Simulation summary

Zn<sub>2</sub>Cr<sub>4</sub>CAs (P-3m1) was studied in PET-OMat-S (machine-learned potential), where its cell volume per atom equals 12 Å^3/atom.